r2SCAN+SOC run on LuScS₂F₂ [Imma] finished: E_form = -3.12 eV per atom
r2SCAN+SOC run on strontium lanthanum silver antimonide SrLaAg₂Sb₂ [P3̄m1] finished: E_form = -0.87 eV per atom
rSCAN run on BaRhNiGa2 [I-4m2] finished: E_form = -0.52 eV per atom
BEEF-vdW run on Hf2ZrTi3Nb3Ga3 [Cmm2] finished: E_form = -0.24 eV per atom
r2SCAN meta-GGA run on copper selenide Cu₃Se₂ [R32] finished: E_form = -0.15 eV per atom [measured: Cu3Se2 (P-421m): formation enthalpy = -96.8 kJ/mol (298 K)]
HSE06 hybrid DFT run on intermetallic MgIr₂Al₃ [P4/mmm] (remark: doubtful: it includes the strain energy of another functional's geometry) finished: E_form = -0.74 eV per atom
DFT-LDA run on Ta4CN3 [Pm] finished: E_form = -1.23 eV per atom
r2SCAN meta-GGA run on GeSi₃C₃Sn [Pm] finished: E_form = 0.23 eV per atom